Crystal  System  Functional  Formation energy per atom [eV/atom]
GaS  sheet  GGA-PBEsol  -0.69